| Crystal | System | Theory | Remark | Result |
|---|---|---|---|---|
| α-In2Se3-type monolayer AlInS3 (S-Al-S-In-S, bottom to top) | polar form with its fourfold metal at the bottom, uniform polarization reversal at fixed lattice | r²SCAN+rVV10 | not checked against measurements | switching barrier from the polar form 342.07 meV per 5-atom cell; back-switching barrier from the reversed form 33.03 meV per 5-atom cell |
| an α-In2Se3-type monolayer of Ga2O3 | uniform polarization reversal at fixed lattice | r2SCAN | not checked against measurements | ferroelectric switching barrier 111.68 meV per 5-atom cell |